First-principles data

1. SiO2 on Si(001) under 1.5% biaxial tension, Si vacancy (charge -1; spin moment 1 μB; 7.6 Å into the Si from the interface; nearest its centre are Si at 1.8 Å, Si at 2.0 Å and Si at 2.1 Å) in a stack: PBEsol on HSE06 geometries (remark: atoms' shifts narrowly missed their lab check; one small model of the interface) mean initial-state Si 2p core-level shift (CLS) in binding energy due to the defect for 2 atoms at 3.7 Å from its centre -0.29 eV, initial-state ΔBE(Si 2p) due to the defect (avg. of 2 atoms, lower ΔBE of 2 site types 3.8 Å from defect center) -0.32 eV, mean initial-state Si 2p core-level shift (CLS) in binding energy due to the defect for 2 atoms at 3.8 Å from its centre (higher in value of 2 inequivalent sets there) -0.26 eV, initial-state ΔBE(Si 2p) due to the defect (avg. of 2 atoms, lower ΔBE of 2 site types 3.9 Å from defect center) -0.47 eV, defect-induced Si 2p core-level binding energy shift (initial-state approximation, single atom at 3.9 Å from the defect centre, higher-valued of 2 groups there) -0.43 eV, defect-induced initial-state Si 2p CLS of a single atom at 4.0 Å from the centre of the defect -0.33 eV
2. Hf<sub>0.5</sub>Zr<sub>0.5</sub>O<sub>2</sub>/SiO<sub>2</sub> bilayer on (001) silicon, O vacancy (charge 0; 2.3 Å into the amorphous SiO2 from the SiO2/Hf0.5Zr0.5O2 interface nearest the channel's lower face; nearest its centre are Si at 1.3 Å, Si at 1.6 Å and O at 2.3 Å) in a stack: PBEsol on HSE06 geometries (remark: atoms' shifts narrowly missed their lab check; one small model of the interface; includes a wider rearrangement of the stack) defect-induced initial-state Si 2p CLS of a single atom at 3.8 Å from the centre of the defect -0.10 eV, defect-induced initial-state Si 2p CLS of a single atom at 4.0 Å from the centre of the defect 0.15 eV, defect-induced initial-state Zr 3d CLS of a single atom at 4.0 Å from the centre of the defect -0.02 eV, defect-induced initial-state Hf 4f CLS of a single atom at 4.1 Å from the centre of the defect -0.20 eV
3. SiO<sub>2</sub> on the (0001) and (000-1) surfaces of 4H-SiC, interstitial H (charge +1; 1.1 Å into the amorphous SiO2 from the interface at the Si face (0001) of 4H-SiC; nearest its centre are H at 0.0 Å, C at 1.1 Å and H at 1.8 Å) in a stack: PBEsol on HSE06 geometries (remark: atoms' shifts narrowly missed their lab check; one small model of the interface) defect-induced Si 2p core-level binding energy shift (initial-state approximation, single atom at 3.5 Å from the defect centre, higher-valued of 2 groups there) 0.35 eV, defect-induced initial-state Si 2p CLS of a single atom at 3.7 Å from the centre of the defect 0.26 eV
4. ZrO<sub>2</sub>/SiO<sub>2</sub> bilayer on (001) silicon, Si dangling bond (backed by three Si) (charge -1; 0.2 Å into the Si from the Si/SiO2 interface at the channel's upper face; nearest its centre are Si at 0.0 Å, Si at 2.4 Å and Si at 2.4 Å) in a stack: PBEsol on HSE06 geometries (remark: atoms' shifts narrowly missed their lab check; one small model of the interface) mean initial-state Si 2p core-level shift (CLS) in binding energy due to the defect for 2 atoms at 3.9 Å from its centre -0.33 eV, mean initial-state Si 2p core-level shift (CLS) in binding energy due to the defect for 2 atoms at 4.0 Å from its centre -0.32 eV, defect-induced initial-state O 1s CLS of a single atom at 4.0 Å from the centre of the defect -0.30 eV, defect-induced initial-state O 1s CLS of a single atom at 4.1 Å from the centre of the defect -0.16 eV, defect-induced initial-state O 1s CLS of a single atom at 4.2 Å from the centre of the defect -0.29 eV, mean initial-state Si 2p core-level shift (CLS) in binding energy due to the defect for 2 atoms at 4.2 Å from its centre -0.27 eV
5. a-SiO<sub>2</sub>/a-InGaZnO<sub>4</sub> stack (model 2), O vacancy (charge +2; 5.7 Å into the amorphous SiO2 from the interface; nearest its centre are Si at 1.9 Å, O at 1.9 Å and O at 2.0 Å) in a stack: PBEsol on HSE06 geometries (remark: atoms' shifts narrowly missed their lab check; one small model of the interface; atoms move off their sites) defect-induced initial-state Si 2p CLS of a single atom at 1.9 Å from the centre of the defect 2.25 eV, defect-induced initial-state O 1s CLS of a single atom at 1.9 Å from the centre of the defect 1.99 eV, defect-induced initial-state O 1s CLS of a single atom at 2.0 Å from the centre of the defect 3.79 eV, defect-induced initial-state O 1s CLS of a single atom at 2.4 Å from the centre of the defect 1.55 eV, defect-induced initial-state O 1s CLS of a single atom at 2.5 Å from the centre of the defect 1.92 eV, defect-induced initial-state O 1s CLS of a single atom at 2.6 Å from the centre of the defect 1.67 eV
6. HfO<sub>2</sub>/SiO<sub>2</sub> bilayer on (001) silicon, O vacancy (charge 0; 0.5 Å into the amorphous SiO2 from the SiO2/HfO2 interface nearest the channel's upper face; nearest its centre are Si at 1.5 Å, O at 2.0 Å and Hf at 2.0 Å) in a stack: PBEsol on HSE06 geometries (remark: atoms' shifts narrowly missed their lab check; one small model of the interface) defect-induced initial-state Si 2p CLS of a single atom at 1.5 Å from the centre of the defect -1.20 eV, defect-induced initial-state O 1s CLS of a single atom at 2.0 Å from the centre of the defect 0.58 eV, defect-induced initial-state Hf 4f CLS of a single atom at 2.0 Å from the centre of the defect -0.22 eV, defect-induced initial-state O 1s CLS of a single atom at 2.2 Å from the centre of the defect -0.45 eV, defect-induced initial-state O 1s CLS of a single atom at 2.6 Å from the centre of the defect 0.39 eV, defect-induced initial-state O 1s CLS of a single atom at 2.7 Å from the centre of the defect 0.03 eV
7. SiO<sub>2</sub> on Si<sub>0.75</sub>Ge<sub>0.25</sub>(001) biaxially strained to the Si lattice constant, interstitial H (charge -1; 4.5 Å into the amorphous SiO2 from the interface; nearest its centre are H at 0.0 Å, Si at 1.5 Å and O at 2.3 Å) in a stack: PBEsol on HSE06 geometries (remark: atoms' shifts narrowly missed their lab check; one small model of the interface; the alloy is an ordered stand-in) defect-induced initial-state Si 2p CLS of a single atom at 1.5 Å from the centre of the defect -1.76 eV, mean initial-state O 1s core-level shift (CLS) in binding energy due to the defect for 2 atoms at 2.3 Å from its centre -2.21 eV, defect-induced initial-state O 1s binding-energy shift for one atom 2.8 Å from the defect center (lower-valued of 2 site types at that distance) -1.56 eV, defect-induced O 1s core-level binding energy shift (initial-state approximation, single atom at 2.8 Å from the defect centre, higher-valued of 2 groups there) -1.38 eV, defect-induced initial-state Si 2p CLS of a single atom at 2.9 Å from the centre of the defect -1.23 eV, defect-induced initial-state O 1s CLS of a single atom at 3.0 Å from the centre of the defect -0.72 eV
8. SiO<sub>2</sub>/GaN structure with polar interfaces, O vacancy with added F (charge +1; 1.0 Å into the amorphous SiO2 from the interface at the Ga face (0001) of GaN; nearest its centre are F at 0.0 Å, Si at 1.7 Å and Ga at 2.1 Å) in a stack: PBEsol on HSE06 geometries (remark: atoms' shifts narrowly missed their lab check; one small model of the interface) defect-induced initial-state Si 2p CLS of a single atom at 1.7 Å from the centre of the defect 1.12 eV, defect-induced initial-state Ga 2p CLS of a single atom at 2.1 Å from the centre of the defect 0.84 eV, defect-induced initial-state O 1s CLS of a single atom at 2.5 Å from the centre of the defect 0.60 eV, mean initial-state O 1s core-level shift (CLS) in binding energy due to the defect for 2 atoms at 2.6 Å from its centre 0.83 eV, defect-induced initial-state N 1s CLS of a single atom at 2.8 Å from the centre of the defect 1.16 eV, defect-induced initial-state N 1s CLS of a single atom at 3.0 Å from the centre of the defect 0.52 eV